We ran r2SCAN on La8Sn5Sb (I-4) and found that its DOS at the Fermi level (SOC included) is 0.87 per eV per atom. We ran r2SCAN+rVV10 on SnReO4Cl (#31) and found that its volume per atom is 17.2 A^3/atom. We ran r2SCAN+rVV10 on Rb2LaNpTe4 (#10) and found that its convex hull distance ΔE_hull is 2 meV/atom, its cohesive energy of the solid is 4.19 eV atom⁻¹, its crystal density is 5.53 g cm⁻³ and its SOC-corrected formation energy is -1.553 eV atom⁻¹. When Ru5Pt4 (I4/mmm) is calculated with r2SCAN, the optical reflectivity R at 450 nm is 74 %, the optical reflectivity R at 550 nm is 77 %, the optical reflectivity R at 633 nm is 79 % and the optical reflectivity R at 650 nm is 79 %. When SnGeSe3 (#162) is calculated with r2SCAN+rVV10, the optical reflectivity R at 450 nm is 35 %, the optical reflectivity R at 550 nm is 35 %, the optical reflectivity R at 633 nm is 35 % and the optical reflectivity R at 650 nm is 34 %. We ran r2SCAN on Sr4Zn2GaSi5 (P-6m2) and found that its formation enthalpy is -0.49 eV atom⁻¹. We ran r2SCAN+rVV10 on FrP (#19) and found that its volume per atom is 36.3 A^3/atom. We ran r2SCAN+U on Tl2NiVF6 (#225) and found that its electron DOS effective mass is 1.2 m_0, its electron effective density of states (Nc) at 300 K is 3.3e+19 cm^-3, its gap to the next-higher conduction band in the same spin channel is 0.19 eV, its separation between the spin-up and spin-down conduction band minima is 0.23 eV, its m_dh* is 37 m_0 and its effective density of states in the valence band at 300 K is 5.6e+21 cm^-3.